Relaxed structures from a DFT study of RuCl4 adsorbed on Ru(0001) precovered with 7.9 CO per nm²

They can include metastable forms and reference structures, such as a clean host or a free molecule. Learned potentials proposed many of the starting structures, and made any amorphous part.

A slab (C8Cl4O8Ru65), relaxed in rev-vdW-DF2 with the first 32 atoms held:
85
Lattice="10.8425 0 0 -5.4212 9.3898 0 0 0 25" pbc="T T F"
Ru 0 1.565 6
Ru 2.711 1.565 6
Ru 5.421 1.565 6
Ru 8.132 1.565 6
Ru -1.355 3.912 6
Ru 1.355 3.912 6
Ru 4.066 3.912 6
Ru 6.777 3.912 6
Ru -2.711 6.26 6
Ru 0 6.26 6
Ru 2.711 6.26 6
Ru 5.421 6.26 6
Ru -4.066 8.607 6
Ru -1.355 8.607 6
Ru 1.355 8.607 6
Ru 4.066 8.607 6
Ru 1.355 0.783 8.138
Ru 4.066 0.783 8.138
Ru 6.777 0.783 8.138
Ru 9.487 0.783 8.138
Ru 0 3.13 8.138
Ru 2.711 3.13 8.138
Ru 5.421 3.13 8.138
Ru 8.132 3.13 8.138
Ru -1.355 5.477 8.138
Ru 1.355 5.477 8.138
Ru 4.066 5.477 8.138
Ru 6.777 5.477 8.138
Ru -2.711 7.825 8.138
Ru 0 7.825 8.138
Ru 2.711 7.825 8.138
Ru 5.421 7.825 8.138
Ru 0.015 1.561 10.234
Ru -1.366 3.896 10.238
Ru 4.068 3.911 10.249
Ru -4.062 8.605 10.247
Ru 1.364 8.625 10.238
Ru 4.076 8.596 10.234
Ru 2.717 1.56 10.261
Ru 5.421 1.562 10.269
Ru 8.116 1.574 10.281
Ru 1.374 3.918 10.254
Ru 6.779 3.914 10.269
Ru 2.715 6.241 10.254
Ru -2.721 6.269 10.279
Ru 0.012 6.253 10.262
Ru 5.428 6.257 10.26
Ru -1.369 8.612 10.279
Ru 0 3.145 12.346
Ru -1.354 5.508 12.28
Ru -0.026 7.808 12.281
Ru 2.696 7.817 12.347
Ru 1.319 0.78 12.4
Ru 4.091 0.768 12.388
Ru 6.758 0.759 12.377
Ru 9.515 0.767 12.398
Ru 5.451 3.114 12.422
Ru 2.715 3.161 12.424
Ru 8.143 3.158 12.377
Ru 1.345 5.483 12.377
Ru 4.042 5.459 12.424
Ru 6.802 5.463 12.385
Ru -2.707 7.822 12.445
Ru 5.405 7.858 12.403
C 8.264 1.489 13.808
C 10.725 0.051 13.933
C 2.575 1.675 13.852
C 5.251 6.33 13.856
C 3.236 4.391 14.002
C -0.028 3.031 14.261
C 5.622 3.014 14.315
C 2.772 7.898 14.262
Cl -2.559 4.959 14.478
Ru -1.163 6.931 14.493
Cl -0.155 9.125 14.479
Cl 0.805 5.792 14.788
Cl -3.094 8.045 14.812
O 2.681 1.599 15.029
O 8.112 1.577 14.982
O 5.374 6.269 15.032
O 10.741 0.05 15.113
O 3.216 4.404 15.175
O -0.059 2.903 15.402
O 2.863 7.989 15.404
O 5.712 2.961 15.46

A slab (C8Cl4O8Ru65), relaxed in rev-vdW-DF2 with the first 32 atoms held:
85
Lattice="10.8425 0 0 -5.4212 9.3898 0 0 0 25" pbc="T T F"
Ru 0 1.565 6
Ru 2.711 1.565 6
Ru 5.421 1.565 6
Ru 8.132 1.565 6
Ru -1.355 3.912 6
Ru 1.355 3.912 6
Ru 4.066 3.912 6
Ru 6.777 3.912 6
Ru -2.711 6.26 6
Ru 0 6.26 6
Ru 2.711 6.26 6
Ru 5.421 6.26 6
Ru -4.066 8.607 6
Ru -1.355 8.607 6
Ru 1.355 8.607 6
Ru 4.066 8.607 6
Ru 1.355 0.783 8.138
Ru 4.066 0.783 8.138
Ru 6.777 0.783 8.138
Ru 9.487 0.783 8.138
Ru 0 3.13 8.138
Ru 2.711 3.13 8.138
Ru 5.421 3.13 8.138
Ru 8.132 3.13 8.138
Ru -1.355 5.477 8.138
Ru 1.355 5.477 8.138
Ru 4.066 5.477 8.138
Ru 6.777 5.477 8.138
Ru -2.711 7.825 8.138
Ru 0 7.825 8.138
Ru 2.711 7.825 8.138
Ru 5.421 7.825 8.138
Ru 1.364 3.93 10.238
Ru 4.076 3.902 10.234
Ru 6.781 3.911 10.247
Ru 5.436 6.257 10.233
Ru -1.353 8.606 10.249
Ru 4.055 8.591 10.238
Ru 2.715 1.546 10.254
Ru 0.012 1.558 10.262
Ru 5.428 1.563 10.261
Ru 8.121 1.574 10.279
Ru -1.369 3.917 10.279
Ru -2.704 6.255 10.261
Ru -0.001 6.258 10.268
Ru 2.695 6.269 10.281
Ru -4.047 8.613 10.254
Ru 1.357 8.609 10.269
Ru 9.488 0.813 12.281
Ru -0.026 3.113 12.28
Ru 2.697 3.123 12.347
Ru 5.421 7.842 12.346
Ru 1.347 0.789 12.377
Ru 4.042 0.764 12.424
Ru 6.803 0.767 12.385
Ru 8.135 3.128 12.444
Ru 5.405 3.161 12.402
Ru -1.329 5.463 12.387
Ru 1.336 5.454 12.378
Ru 4.094 5.462 12.397
Ru 6.739 5.476 12.402
Ru 0.03 7.809 12.422
Ru -2.707 7.855 12.422
Ru 2.722 7.853 12.375
C 2.839 6.181 13.807
C 5.251 1.633 13.856
C 5.317 4.77 13.933
C -2.851 6.371 13.853
C -2.187 9.089 14.001
C 2.781 3.206 14.262
C 0.201 7.712 14.315
C 5.392 7.735 14.261
Cl 8.285 0.267 14.479
Ru -1.163 2.239 14.494
Cl -0.153 4.433 14.479
Cl 0.808 1.104 14.787
Cl 7.749 3.352 14.811
O 5.375 1.574 15.032
O -2.741 6.295 15.029
O 2.692 6.274 14.981
O 5.327 4.761 15.113
O -2.21 9.099 15.175
O 2.877 3.299 15.404
O 5.361 7.613 15.403
O 0.292 7.661 15.461

A slab (C8Cl4O8Ru65), relaxed in rev-vdW-DF2 with the first 32 atoms held:
85
Lattice="10.8425 0 0 -5.4212 9.3898 0 0 0 25" pbc="T T F"
Ru 0 1.565 6
Ru 2.711 1.565 6
Ru 5.421 1.565 6
Ru 8.132 1.565 6
Ru -1.355 3.912 6
Ru 1.355 3.912 6
Ru 4.066 3.912 6
Ru 6.777 3.912 6
Ru -2.711 6.26 6
Ru 0 6.26 6
Ru 2.711 6.26 6
Ru 5.421 6.26 6
Ru -4.066 8.607 6
Ru -1.355 8.607 6
Ru 1.355 8.607 6
Ru 4.066 8.607 6
Ru 1.355 0.783 8.138
Ru 4.066 0.783 8.138
Ru 6.777 0.783 8.138
Ru 9.487 0.783 8.138
Ru 0 3.13 8.138
Ru 2.711 3.13 8.138
Ru 5.421 3.13 8.138
Ru 8.132 3.13 8.138
Ru -1.355 5.477 8.138
Ru 1.355 5.477 8.138
Ru 4.066 5.477 8.138
Ru 6.777 5.477 8.138
Ru -2.711 7.825 8.138
Ru 0 7.825 8.138
Ru 2.711 7.825 8.138
Ru 5.421 7.825 8.138
Ru -0.009 1.576 10.248
Ru 2.73 1.571 10.227
Ru -1.354 3.899 10.242
Ru 6.781 3.908 10.219
Ru -2.718 6.257 10.242
Ru -4.058 8.587 10.246
Ru 4.075 8.607 10.249
Ru 5.43 1.561 10.258
Ru 8.138 1.571 10.285
Ru 1.362 3.903 10.252
Ru 4.071 3.913 10.26
Ru 2.713 6.248 10.261
Ru 0.008 6.26 10.256
Ru 5.435 6.256 10.285
Ru -1.356 8.61 10.257
Ru 1.353 8.606 10.264
Ru 1.388 0.798 12.327
Ru 6.786 0.755 12.347
Ru 4.054 5.502 12.347
Ru 2.71 7.82 12.296
Ru 4.069 0.803 12.383
Ru 9.525 0.778 12.382
Ru -0.019 3.111 12.407
Ru 2.738 3.107 12.406
Ru 5.4 3.115 12.42
Ru 8.156 3.126 12.415
Ru -1.377 5.461 12.357
Ru 1.32 5.499 12.379
Ru 6.787 5.503 12.396
Ru -2.733 7.813 12.409
Ru -0.002 7.78 12.386
Ru 5.437 7.856 12.383
C -1.486 8.693 13.844
C -1.42 2.559 13.939
C 1.387 3.727 13.857
C 6.711 3.78 13.882
C -3.926 6.886 13.93
C 4.21 2.555 13.967
C 1.638 0.936 14.231
C -1.577 5.355 14.266
Cl 0.791 6.709 14.48
Cl 4.704 8.979 14.488
Cl 6.949 0.484 14.745
Cl 3.902 5.79 14.743
Ru 2.745 7.849 14.665
O 1.357 3.838 15.034
O -1.406 8.667 15.025
O -1.367 2.445 15.109
O 4.152 2.47 15.137
O 6.73 3.848 15.061
O -3.997 6.97 15.102
O 1.768 1.009 15.37
O -1.688 5.296 15.407

A slab (C8Cl4O8Ru65), relaxed in rev-vdW-DF2 with the first 32 atoms held:
85
Lattice="10.8425 0 0 -5.4212 9.3898 0 0 0 25" pbc="T T F"
Ru 0 1.565 6
Ru 2.711 1.565 6
Ru 5.421 1.565 6
Ru 8.132 1.565 6
Ru -1.355 3.912 6
Ru 1.355 3.912 6
Ru 4.066 3.912 6
Ru 6.777 3.912 6
Ru -2.711 6.26 6
Ru 0 6.26 6
Ru 2.711 6.26 6
Ru 5.421 6.26 6
Ru -4.066 8.607 6
Ru -1.355 8.607 6
Ru 1.355 8.607 6
Ru 4.066 8.607 6
Ru 1.355 0.783 8.138
Ru 4.066 0.783 8.138
Ru 6.777 0.783 8.138
Ru 9.487 0.783 8.138
Ru 0 3.13 8.138
Ru 2.711 3.13 8.138
Ru 5.421 3.13 8.138
Ru 8.132 3.13 8.138
Ru -1.355 5.477 8.138
Ru 1.355 5.477 8.138
Ru 4.066 5.477 8.138
Ru 6.777 5.477 8.138
Ru -2.711 7.825 8.138
Ru 0 7.825 8.138
Ru 2.711 7.825 8.138
Ru 5.421 7.825 8.138
Ru 2.71 1.561 10.234
Ru 0.007 1.569 10.264
Ru 5.431 1.572 10.259
Ru 8.144 1.564 10.277
Ru -1.347 3.911 10.255
Ru 1.358 3.916 10.269
Ru 4.082 3.906 10.261
Ru 6.785 3.911 10.257
Ru 2.717 6.239 10.254
Ru -2.703 6.259 10.254
Ru 0.006 6.255 10.275
Ru 5.432 6.261 10.273
Ru -4.052 8.605 10.261
Ru -1.345 8.598 10.268
Ru 1.351 8.613 10.257
Ru 4.074 8.607 10.255
Ru 1.382 0.797 12.286
Ru 6.783 0.768 12.348
Ru 9.515 0.763 12.316
Ru 1.337 5.509 12.338
Ru 4.07 5.501 12.346
Ru 0.016 7.791 12.333
Ru 2.719 7.823 12.262
Ru 5.429 7.854 12.31
Ru 4.064 0.777 12.391
Ru 0.012 3.112 12.429
Ru 2.706 3.139 12.398
Ru 5.432 3.131 12.403
Ru 8.139 3.119 12.397
Ru -1.356 5.472 12.409
Ru 6.777 5.486 12.393
Ru -2.712 7.84 12.431
C 4.028 0.736 14.289
C 0.019 2.83 14.3
C 8.157 3.016 14.293
C 5.384 3.136 14.3
C 2.614 3.308 14.285
C -1.345 5.451 14.304
C 6.735 5.535 14.292
C -2.933 7.966 14.305
Cl 0.976 6.805 14.488
Cl 4.992 9.157 14.481
Ru 2.929 7.992 14.603
Cl 3.964 5.941 14.735
Cl 6.981 0.457 14.751
O 3.996 0.741 15.442
O 0.015 2.644 15.44
O 8.172 3.008 15.445
O 2.582 3.379 15.436
O 6.752 5.538 15.444
O -3.083 8.042 15.448
O 5.366 3.141 15.452
O -1.329 5.443 15.458

A slab (C8Cl4O8Ru65), relaxed in rev-vdW-DF2 with the first 32 atoms held:
85
Lattice="10.8425 0 0 -5.4212 9.3898 0 0 0 25" pbc="T T F"
Ru 0 1.565 6
Ru 2.711 1.565 6
Ru 5.421 1.565 6
Ru 8.132 1.565 6
Ru -1.355 3.912 6
Ru 1.355 3.912 6
Ru 4.066 3.912 6
Ru 6.777 3.912 6
Ru -2.711 6.26 6
Ru 0 6.26 6
Ru 2.711 6.26 6
Ru 5.421 6.26 6
Ru -4.066 8.607 6
Ru -1.355 8.607 6
Ru 1.355 8.607 6
Ru 4.066 8.607 6
Ru 1.355 0.783 8.138
Ru 4.066 0.783 8.138
Ru 6.777 0.783 8.138
Ru 9.487 0.783 8.138
Ru 0 3.13 8.138
Ru 2.711 3.13 8.138
Ru 5.421 3.13 8.138
Ru 8.132 3.13 8.138
Ru -1.355 5.477 8.138
Ru 1.355 5.477 8.138
Ru 4.066 5.477 8.138
Ru 6.777 5.477 8.138
Ru -2.711 7.825 8.138
Ru 0 7.825 8.138
Ru 2.711 7.825 8.138
Ru 5.421 7.825 8.138
Ru 8.127 1.546 10.236
Ru 2.727 6.25 10.234
Ru 0.011 6.266 10.236
Ru 4.069 8.602 10.243
Ru 0.031 1.557 10.267
Ru 2.705 1.551 10.257
Ru 5.426 1.564 10.254
Ru -1.344 3.899 10.274
Ru 1.357 3.896 10.259
Ru 4.076 3.906 10.268
Ru 6.779 3.904 10.272
Ru -2.723 6.265 10.278
Ru 5.417 6.255 10.262
Ru -4.052 8.616 10.277
Ru -1.354 8.603 10.268
Ru 1.343 8.608 10.273
Ru 5.435 3.119 12.328
Ru 8.127 3.162 12.3
Ru -1.405 5.466 12.319
Ru 4.072 5.491 12.335
Ru 1.355 0.805 12.38
Ru 4.057 0.771 12.411
Ru 6.779 0.816 12.376
Ru 9.501 0.804 12.364
Ru 0.001 3.127 12.357
Ru 2.71 3.126 12.407
Ru 6.77 5.431 12.367
Ru 1.369 5.476 12.357
Ru -2.699 7.803 12.428
Ru -0.014 7.807 12.361
Ru 2.731 7.797 12.399
Ru 5.388 7.797 12.436
C -4.184 8.541 13.829
C 1.445 8.584 13.793
C 4.046 7.349 13.955
C 4.094 0.604 14.306
C 9.446 0.779 14.283
C 2.847 3.179 14.306
C 1.439 5.685 14.261
Cl 6.791 2.473 14.403
Cl -1.589 6.741 14.468
Ru 8.192 4.577 14.575
Cl -0.458 3.472 14.689
C 6.458 5.216 14.91
O -4.082 8.749 14.996
O 1.283 8.654 14.968
O 3.967 7.29 15.125
O 9.381 0.701 15.427
O 1.5 5.831 15.399
O 4.119 0.492 15.451
O 2.932 3.214 15.455
O 5.471 5.313 15.504
Cl -2.534 4.422 16.902
